First-principles data

## NbCl2Br2 [Cm], at 3 GPa
r2SCAN results
calculated direct gap E$_g$,dir: 1.073 eV

## Ag$_3$Zn$_3$Sn$_2$ [#6], -0.5% biaxial strain in the (010) plane
r²SCAN+rVV10 results
average DOS within approximately ±0.2 eV of the Fermi level: 0.284 states/eV per atom